TPSS gives Ge substituting for Co in PtCoO2 in R-3m (1 in 7) a density of states within about 0.4 eV of the Fermi level of 0.396 states/eV per atom.
r²SCAN gives the hafnium tantalum carbide Hf4TaC5 in R-3m a density of states within about 0.4 eV of the Fermi level of 0.177 states/eV per atom.
mBEEF predicts that tantalum disilicide in P3_212 has a density of states within about 0.4 eV of the Fermi level of 0.292 states/eV per atom.
r²SCAN gives a neutral lanthanum-on-iron antisite defect (LaFe) (7-fold site) in lanthanum iron germanide LaFe3Ge2 in P6_3/mmc (36-atom simulation cell) a density of states within about 0.4 eV of the Fermi level of 0.618 states/eV per atom, a spin polarisation near the Fermi level of -20.98 % and a largest spin moment on one atom of 2.833 μB.
r²SCAN gives a neutral tin-on-gold antisite defect (SnAu) in gold tin antimonide AuSn4Sb3 in Pmn2_1 (32-atom simulation cell) a density of states within about 0.4 eV of the Fermi level of 0.279 states/eV per atom.
r2SCAN+rVV10 gives a neutral rhodium vacancy (VRh) (5-fold site) in rhodium nickel silicide Rh4NiSi2 in R-3m (28-atom simulation cell) a density of states within about 0.4 eV of the Fermi level of 0.710 states/eV per atom.
optB88-vdW gives zinc replacing indium (ZnIn) in Ba2Mg4InGa3 intermetallic in P-4m2 (substituted fraction x = 1/4) a density of states within about 0.4 eV of the Fermi level of 0.649 states/eV per atom.
SCAN predicts that a neutral indium vacancy (VIn) in Sc3Ir2In3 intermetallic in P-62m (24-atom simulation cell) has a density of states within about 0.4 eV of the Fermi level of 0.602 states/eV per atom.
r²SCAN gives As substituting for Se (site 1 of 4) in 6R-TaSe2 in R3m (1 in 16) (remark: doubtful: the cells may differ in a second way, such as a distortion that only some of them made, so their differences needn't come from the stated change) a density of states within about 0.4 eV of the Fermi level of 0.494 states/eV per atom.
GGA-PBEsol predicts that the calcium nickel copper germanide Ca2Ni4CuGe3 in P-4m2 has a density of states within about 0.4 eV of the Fermi level of 0.640 states/eV per atom.
HSE predicts that antimony replacing tin (SbSn) (site 4 of 5) in ordered Sn0.4375Ge0.125Si0.4375 in P2 (substituted fraction x = 1/14) has a density of states within about 0.4 eV of the Fermi level of 0.174 states/eV per atom.
SCAN+rVV10 predicts that the lanthanum zirconium titanium silicide La4Zr3TiSi4 in I-42m has a density of states within about 0.4 eV of the Fermi level of 1.107 states/eV per atom and an energy of mixing from LaZrSi and LaTiSi in the P4/nmm structure of 8.182 meV/atom.
HSE12s gives CoPtNiSi3 in R3m a density of states within about 0.4 eV of the Fermi level of 0.356 states/eV per atom.
r2SCAN+SOC gives a neutral palladium interstitial (Pd_i) in Ca2ZrPd9 intermetallic in P4/mmm (24-atom simulation cell) a density of states within about 0.4 eV of the Fermi level of 0.570 states/eV per atom.
r²SCAN predicts that a neutral aluminum-on-titanium antisite defect (AlTi) in TiFe3Al2 intermetallic in P4/mmm (24-atom simulation cell) has a density of states within about 0.4 eV of the Fermi level of 0.825 states/eV per atom, a spin polarisation near the Fermi level of -51.60 %, a net spin moment of the cell of 8.795 μB and a largest spin moment on one atom of 1.956 μB.
rVV10 predicts that Br substituting for Se (site 5 of 5) in ZrPt3Se5Te3 in P3m1 (1 in 15) has a density of states within about 0.4 eV of the Fermi level of 0.421 states/eV per atom.